Calculated properties

DFT (r2SCAN) gives a Zn atom (bonded to 3 O; 3.67 Å from the defect) at an O vacancy (charge +2; the missing O was bonded to 3 In; nearest metals In at 2.2 Å, In at 2.3 Å, In at 2.6 Å, Ga at 3.3 Å and Zn at 3.7 Å) in a-InGaZnO4 (low density, 4.75 g/cc) (remark: not checked against measurements; a learned potential made the glass; includes a lasting rearrangement of the glass; without the cell's charged background, about 0.2 eV higher per unit of positive charge; with the core hole its sign may differ) an initial-state Zn 1s core-level binding energy shift relative to the Zn average in the defect-free film of 0.76 eV and a Zn 1s BE shift (initial state only, same atom, defective minus pristine) of 0.17 eV.